| compound | symmetry | theory | result | expt. |
|---|---|---|---|---|
| Cu3S6Sc2Y | P2/m | DFT-r2SCAN | mass per unit volume 4.11 g/cm3; energy relative to the most stable decomposition products 14 meV atom⁻¹; cohesive energy 4.98 eV atom⁻¹ | - |
| F7RbSc2 | Cmmm | DFT-r2SCAN | mass per unit volume 3.58 g/cm3; energy relative to the most stable decomposition products -10 meV atom⁻¹; cohesive energy 5.56 eV atom⁻¹ | - |
| MnO6PdPt2 | Cccm | r2SCAN+U | mass per unit volume 9.47 g/cm3; energy relative to the most stable decomposition products 59 meV atom⁻¹; total density of states (TDOS) at EF 0.26 per eV per atom | - |
| Ca3Mg2Al4Si4P2 | C2/m | revTPSS | mass per unit volume 2.36 g/cm3 | - |
| Ta3Tc | P4/nmm | DFT-r2SCAN | mass per unit volume 15.70 g/cm3; energy relative to the most stable decomposition products 11 meV atom⁻¹; cohesive energy 7.86 eV atom⁻¹; total density of states (TDOS) at EF 0.56 per eV per atom | - |
| monoclinic Ga2Se3 | - | r2SCAN+rVV10 | mass per unit volume 5.08 g/cm3; energy relative to the most stable decomposition products -24 meV atom⁻¹; cohesive energy 3.53 eV atom⁻¹ | Ga2Se3 (phase not stated): cohesive energy 3.37 eV per atom (heats of formation) |
| WO3 | R-3c | DFT-r2SCAN | mass per unit volume 7.36 g/cm3; energy relative to the most stable decomposition products 40 meV atom⁻¹ | WO3 (monoclinic, P21/c): density 7.2 g/cm³ |
| As4Li2Na3NbNiSr | P1 | DFT-r2SCAN | mass per unit volume 4.11 g/cm3; energy relative to the most stable decomposition products 30 meV atom⁻¹; cohesive energy 3.32 eV atom⁻¹ | - |
| In2O6Te | P42/mnm | DFT-r2SCAN | mass per unit volume 6.77 g/cm3; energy relative to the most stable decomposition products 24 meV atom⁻¹; cohesive energy 4.24 eV atom⁻¹ | - |
| ordered W0.5Mo0.5O3 | R3 | r2SCAN+U | mass per unit volume 5.82 g/cm3; energy relative to the most stable decomposition products 19 meV atom⁻¹ | - |
| NaO6TaTe | Imma | DFT-r2SCAN | mass per unit volume 5.25 g/cm3; cohesive energy 5.20 eV atom⁻¹ | - |
| GeSi | P3112 | r2SCAN+rVV10 | mass per unit volume 3.65 g/cm3; energy relative to the most stable decomposition products 78 meV atom⁻¹; cohesive energy 4.36 eV atom⁻¹ | - |